First-principles data

HSE06+D3 predicts that C8H7SbO2 in P21 has a calculated smallest direct gap of 3.395 eV. GGA-PBEsol predicts that AgNi8In3 in R3m has a density of states within about 0.4 eV of the Fermi level of 1.090 states/eV per atom.